Simulation summary

Calculations on orthorhombic In2SSe2 (space group Imm2, No. 44) with rSCAN yield a calculated smallest direct gap of 1.194 eV.

Calculations on monoclinic BeAg2I3Br (space group Cm, No. 8) with PBE0 yield a calculated smallest direct gap of 4.329 eV.

With DD-RSH-CAM, we obtain for orthorhombic RbBa2TaO5 (space group Immm, No. 71) a calculated smallest direct gap of 6.231 eV.

Calculations on rhombohedral ordered Ge0.25Si0.75 (space group R3m, No. 160) with mTASK yield a calculated smallest direct gap of 2.312 eV.

Calculations on cubic BeNbOsGa (space group F-43m, No. 216) with DFT (r2SCAN) yield a calculated smallest direct gap of 0.537 eV.

Calculations on monoclinic CaTeO4 (space group P2/c, No. 13) (on the lattice of CaWO4) with evGW0@PBEsol yield a calculated smallest direct gap of 4.847 eV.

With hybrid DFT (HSE06), we obtain for delafossite CuAlO2 (space group R-3m) (+3% biaxial strain in the (10-10) plane, other dimensions held) a calculated smallest direct gap of 4.016 eV.

With hybrid DFT (HSE06), we obtain for orthorhombic Hf3PbO8 (space group Immm, No. 71) (-2% biaxial strain in the (001) plane) a calculated smallest direct gap of 3.340 eV.